Calculated properties

O2(ad) on a Ru(0001) slab preloaded with 1.9 acac ligands per nm², 1.59 nm² cell, acac: acetylacetonate
functional: rev-vdW-DF2
remark: an adsorbed state may be short-lived
shortest bond from adsorbate O to surface Ru: 1.99 Å
O-O bond length within the adsorbate: 1.50 Å

Ta(HBr)NBr4(ads) on nitrogen-terminated ε-TaN(10-11)
functional: rev-vdW-DF2
net Bader charge on the adsorbate: -1.33 e
work function change on adsorption (one adsorbate per 1.12 nm²): -0.01 eV
highest harmonic wavenumber of the adsorbate: 2338 cm-1

threefold-coordinated Ga with a dangling bond, bonded to two As and one O, near the interface of Al2O3 on the Ga-terminated GaAs(001) surface, 0.8 Å into the GaAs from interface 1, the upper cation-terminated (001) face of GaAs against Al2O3, total charge 0, reaction: Ga• + H2 → Ga-H + H
functional: r²SCAN+rVV10
remark: one path at one site in one model; the released atom ends up bonded, not free; the H2 is bound to the site; not checked against measurements
energy of the initial state relative to the neutral dangling bond alone and H2 in the gas: 0.35 eV
energy of the transition state relative to the neutral dangling bond alone and H2 in the gas: 1.02 eV
energy of the final state relative to the neutral dangling bond alone and H2 in the gas: 0.24 eV
reaction energy from separated reactants to separated products: 1.45 eV

hydroxylated α-Al2O3(0001) surface with 15.3 bridging OH groups per nm², band of the bend of OH bonded to two Al (the highest in wavenumber of 3 such; one mode per cell) at the reacting site before the step O-H* + SiCl4 → O-SiCl3* + HCl, lateral cell size 1.4 nm²
functional: rev-vdW-DF2
remark: such values missed their lab check in r2SCAN+rVV10
harmonic wavenumber: 914 cm-1

zinc-blende SiGe [F-43m], interstitial H, an ordered alloy, charge 0, spin 1/2, about C3v symmetry, nucleus: Ge with 4 Si at 2.40 to 2.42 Å, 4.0 Å from the atom with the most spin, mean of 3 alike
functional: r²SCAN on HSE06 geometries
remark: this charge is never the stable one; probably depends on the cell's size; sensitive to the k-mesh
net spin on the atom (in its Voronoi cell): 0.021 electrons

N on O's site in amorphous Ga-Zn oxide (Ga:Zn = 2:1), at an O site originally bonded to Ga at 1.84 Å, Ga at 1.86 Å, Ga at 1.89 Å, Fermi level at the conduction band minimum, against ½N2 and ½O2
functional: DFT-r2SCAN
remark: a learned potential made the glass; not checked against measurements, and a related check on crystals missed; a single hole may be bound too weakly; one site in one model
formation energy (charge 0): 4.48 eV

clean molybdenum (110) surface, reaction Mo(CO)6 → Mo(CO)5* + CO* at a full inhibitor layer of 2,2,6,6-tetramethyl-3,5-heptanedione (enol) (bound by Hthd → C11H19O2* + ½ H2; 1.3 per nm²), less one molecule per cell,, lateral cell area: 1.54 nm²
functional: r²SCAN+rVV10
remark: not checked against measurements; from a constrained structure, not a true saddle
transition-state energy (relative to the separated reactants): -5.36 eV
activation barrier (from the adsorbed state): 0.04 eV
shift of the transition-state energy by the inhibitor (inhibited less uninhibited surface, each at its best site): -0.04 eV

zincblende gallium arsenide, Ta on the Ga site, neutral charge state, spin magnetic moment 2 μB
functional: HSE06 (partly with r²SCAN force constants) + T-matrix and Boltzmann transport
remark: the same calculation in r2SCAN missed its lab check; leaves out scattering by the defect's spin or reorientation; from a small supercell, whose images affect the defect strongly
lattice thermal conductivity at 300 K (1e17 defects/cm³): 46.1 W/(m K)
lattice thermal conductivity at 300 K (1e18 defects/cm³): 45.5 W/(m K)
lattice thermal conductivity at 300 K (1e19 defects/cm³): 40.9 W/(m K)
lattice thermal conductivity at 300 K (1e20 defects/cm³): 26.8 W/(m K)
lattice thermal conductivity at 300 K (1e21 defects/cm³): 11.1 W/(m K)

magnesium oxide (MgO) [Fm-3m], N-vacancy pair (N_O–V_Mg), most favourable atomic arrangement for each defect charge
functional: DD-r²SCAN
remark: the supercell may bias an open shell's anisotropy; not checked against measurements
lowest principal value of the elastic dipole (positive if it expands the crystal) (charge -2, Fermi level at the valence band top): 6.5 eV
middle principal value of the elastic dipole (positive if it expands the crystal) (charge -2, Fermi level at the valence band top): 9.0 eV
highest principal value of the elastic dipole (positive if it expands the crystal) (charge -2, Fermi level at the valence band top): 9.0 eV

gas-phase reaction BiH2(iBu) → BiH2 + iBu
functional: CCSD(T)//PBE0-D3(BJ)
remark: not checked against measurements
bond dissociation enthalpy at 298 K: 198.6 kJ/mol

AlMe2Cl adsorbate on Si(100)-(2×1) with every dimer atom carrying one Br, not dissociated, surface concentration 0.85E14 cm-2
functional: RPBE-D3//r²SCAN+rVV10
remark: not checked against measurements; counts from the monomer, though the vapour can be largely dimers; at best metastable, as a reacted form is lower in r2SCAN+rVV10
adsorption energy (negative if bound): -0.38 eV

sinoite (disilicon dinitride oxide), Mn on the Si site, most favourable atomic arrangement for each defect charge
functional: DFT-r2SCAN
remark: not checked against measurements
relaxation volume (charge 0): 4.1 Å³

gas-phase reaction ZrCl3(OPh) → ZrCl3 + OPh
functional: a collision-limit estimate on ωB97M(2)//PBE0-D3(BJ)
remark: not checked against measurements
log10 of an upper bound on the high-pressure rate constant in s⁻¹ (200 °C): -27.6
log10 of an upper bound on the high-pressure rate constant in s⁻¹ (300 °C): -19.6
log10 of an upper bound on the high-pressure rate constant in s⁻¹ (400 °C): -13.9

the gas-phase dissociation InCl2(SMe) → InCl(SMe) + Cl
functional: B2GP-PLYP-D3(BJ)//ωB97X-D3(BJ)
remark: not checked against measurements
bond dissociation energy at 0 K: 3.71 eV

InGaZnO4 in the amorphous phase, O atom (bonded to 1 In, 1 Ga and 1 Zn; 3.06 Å from the defect) at an O vacancy holding two H (charge 0; as two H on metals; the missing O was bonded to 3 In and 1 Zn; nearest metals In at 2.1 Å, In at 2.3 Å, Zn at 2.3 Å, In at 2.4 Å and Zn at 2.9 Å)
functional: HSE06 on r²SCAN geometries
remark: such values missed their lab check; a learned potential made the glass; includes a lasting rearrangement of the glass
quadrupole coupling C_Q of ¹⁷O: -3.79 MHz

amorphous phase of In-Ga-Zn-O with 2:1:2 cation stoichiometry, O atom (bonded to 2 In, 1 Ga and 1 Zn; 2.91 Å from the defect) at an O vacancy (charge 0; the missing O was bonded to 2 In and 2 Zn; nearest metals Zn at 1.6 Å, Zn at 1.7 Å, In at 1.9 Å, In at 2.6 Å and Ga at 3.4 Å)
functional: LAK on r²SCAN geometries
remark: such values missed their lab check; a learned potential made the glass; the sign means little, as η is near 1
quadrupole coupling C_Q of ¹⁷O: -2.56 MHz